DFT results

gaseous V(OiPr) (name: isopropoxovanadium) was studied in ωB97M-V//ωB97X-D3(BJ), where its weight of V-centered 4s orbitals in the vertical-ionization hole orbital equals 66 %, its weight of V-centered 3d orbitals in the vertical-ionization hole orbital equals 24 %, its share of the vertical-ionization hole orbital not accounted for by the isolated atoms' occupied shells equals 7 % and its r.m.s. radius of the orbital that loses an electron on vertical ionisation equals 1.8 Å.